{"compound": "CuAu-type In0.5Ga0.5As", "system": "complex formed by a vacancy on the indium sublattice and an interstitial hydrogen atom, In and Ga in alternate (001) planes (the real alloy is mostly random), charge -2, Cs symmetry, local vibrational mode: the highest of 3, mainly a stretch of As-H", "method": "RPBE at r²SCAN's lattice", "vibrational wavenumber in the harmonic approximation using a cell with 64 sites and a single k point [cm^-1]": 2088}
{"compound": "In at the [-111] Σ13 (431) symmetric tilt grain boundary in fcc Cu", "system": "one solute per 0.98 nm² of boundary area", "method": "r2SCAN meta-GGA", "remark": "this method missed its lab check", "impurity segregation energy from substitutional solution in bulk copper, energetically most favourable site (negative if bound) [eV]": -0.92}